We ran HSE06+D3(BJ) on C12H10Cl2CdN2O4 (P-1) (remark: doubtful) and found that its harmonic mean of the directional hole effective masses is 1.695 m_0.
When monoclinic aluminum orthoniobate (uniaxial strain ε = +0.8% along [010]) is calculated with r2SCAN+rVV10 (remark: doubtful), the harmonic mean of the directional hole effective masses is 2.974 m_0.
When monoclinic tetrachlorogermane (C2/c, monoclinic) is calculated with r2SCAN+D3(BJ) (remark: doubtful), the harmonic mean of the directional hole effective masses is 3.813 m_0.
We ran optPBE-vdW on BaSiF6 (R-3) (remark: doubtful) and found that its harmonic mean of the directional hole effective masses is 3.569 m_0.
When In2Al3AsSb4 (Cm) is calculated with rSCAN, the harmonic mean of the directional hole effective masses is 0.154 m_0.
When C7H8O2Te (P-1) (at 1 GPa) is calculated with r2SCAN+D3(BJ)-ATM (remark: doubtful), the harmonic mean of the directional hole effective masses is 1.663 m_0.
We ran rVV10 on monoclinic C9H3Cl2NO2S (C2/c, monoclinic) (remark: doubtful) and found that its harmonic mean of the directional hole effective masses is 5.611 m_0.
When rhombohedral LiLa2FeO6 (R-3, rhombohedral) (biaxial ε∥ = -1%, (11-20) plane) is calculated with HSE (remark: not the ground state), the harmonic mean of the directional hole effective masses is 1.496 m_0, the maximum local spin moment is 2.695 μ_B, the strain-induced change in total energy is 1.821 meV atom⁻¹ and the direction-averaged in-plane stress σip (positive for tension) is -2.700 GPa.
We ran HISS on Ta2Ni2AlIn (P-4m2) (remark: doubtful) and found that its harmonic mean of the directional hole effective masses is 0.131 m_0.
We ran rev-vdW-DF2 on AlSeCl7 (P1) (remark: doubtful) and found that its harmonic mean of the directional hole effective masses is 5.758 m_0.
We ran GGA-PBEsol on cubic Pb2HfZrO6 (Fm-3m, cubic) (remark: doubtful) and found that its harmonic mean of the directional hole effective masses is 0.726 m_0.
We ran MVS on SrIn2S4 (I422) and found that its harmonic mean of the directional hole effective masses is 0.932 m_0.